Formula  Symmetry  Case  Theory  Remark  Result
Si2N2O on Si(001)  -  Si dangling bond (backed by three Si, a centre of the Pb family) with N in place of the Si near the interface, 0.9 Å into the Si from interface 1  HISS  one site in one model; shallow levels aren't counted; the defect moves or rebonds away from this site  preferred charge state for a Fermi level at the Si valence-band edge 2 e; most stable charge state for a Fermi level at the Si conduction-band edge -1 e
H loss from adsorbed cyclopentadienyl to give cyclo[CCHCHCHCH]* and H* on Ir(100)  -  -  harmonic transition-state theory on optB88-vdW//rev-vdW-DF2  the same calculation in rev-vdW-DF2 missed its lab check on barriers  log10 of the forward rate coefficient in s⁻¹ at 200 °C 0.7; log10 of the forward rate coefficient in s⁻¹ at 300 °C 2.9; log10 of the forward rate coefficient in s⁻¹ at 400 °C 4.5; base-10 logarithm of the per-site reverse rate constant in s⁻¹ at 300 °C and unit coverages 7.0
quartz-type GeO<sub>2</sub>  -  Al<sub>Ge</sub>-Al<sub>Ge</sub> associate, charge -1, spin 1/2, about C1 symmetry, nucleus: O with 1 Ge at 1.71 Å and 1 Al at 1.73 Å, 2.73 Å from the atom with the most spin  DD-PBE0 on HSE06 geometries  -  isotropic ¹⁷O HFCC -8.90 MHz; anisotropic ¹⁷O hyperfine coupling constant b (A∥ = a + 2b) -6.06 MHz; e²qQ/h for ¹⁷O -6.23 MHz; net spin within the atom's Voronoi cell 0.032 electrons
AlH2(N(CH3)2) adsorbed on Al-terminated Ni2Al3(10-11)  -  -  rev-vdW-DF2  this method missed its lab check on binding energies  Gibbs free energy change on adsorption (harmonic) at 200 °C and 10 Pa -1.26 eV; Gibbs free energy change on adsorption (harmonic) at 300 °C and 10 Pa -0.98 eV; Gibbs free energy change on adsorption (harmonic) at 400 °C and 10 Pa -0.70 eV
Zn at an Ru site in a-Ru<sub>72</sub>B<sub>28</sub>  -  mean over sites  PBEsol on r2SCAN geometries  not checked against measurements; a learned potential made the glass; some hops differ from the host atom's; sites were chosen for an easy hop of the host's atom  E<sub>b</sub>(solute–V_Ru), neighbouring pair, positive for attraction 0.24 eV
an In dangling bond (backed by two As and one O) near the interface of HfO2 on In-terminated InAs(001)  -  0.3 Å into the InAs from interface 1, the upper cation-terminated (001) face of InAs against HfO2, total charge +1, reaction: In-H → bare In + H in a nearby bond  r2SCAN  one path at one site in one model; the bonds that change differ from those named; only H's modes are counted, with one too many at the saddle; not checked against measurements  forward-barrier shift from zero-point motion with hydrogen 0.005 eV; ZPE correction to the forward barrier (D) 0.004 eV; zero-point energy correction to the reverse barrier for hydrogen -0.017 eV; ΔZPE of the reverse barrier with deuterium -0.012 eV; change in reaction energy due to zero-point energy, for hydrogen 0.022 eV; change in reaction energy due to zero-point energy, deuterated 0.016 eV
hydrolysis of the Si–O bond in the SiO<sub>2</sub> cluster model Si(OH)F<sub>2</sub>-OSiH<sub>3</sub> by H2O in aqueous solution  -  1 further explicit water, in pure water, associative path  ωB97M-V/C-PCM//B3LYP-D4  this method missed its lab check; in ωB97M-V/SMD it lies below a neighboring minimum, so is no barrier from that side  Gibbs free energy of TS3 (H transfer) relative to the separated reactants at 25 °C 64.9 kJ/mol; Gibbs free energy change at 25 °C on going from the separated reactants to transition state 4 (breaking of the Si-O bond) 37.7 kJ/mol
4H-SiC  P6<sub>3</sub>mc  Ge<sub>Si</sub>-O<sub>C</sub> associate, 4H polytype, charge +1, spin 1/2, on the hexagonal site of C and the quasi-cubic site of Si, about Cs symmetry, nucleus: Si with 4 C at 1.87 to 1.89 Å, 2.96 Å from the atom with the most spin, mean of 2 alike  DD-PBE0 on HSE06 geometries  the isotropic part lacks core polarization  Fermi-contact hyperfine coupling a for silicon-29 -33.5 MHz; axial component b of the ²⁹Si hyperfine tensor (A∥ = a + 2b) -1.77 MHz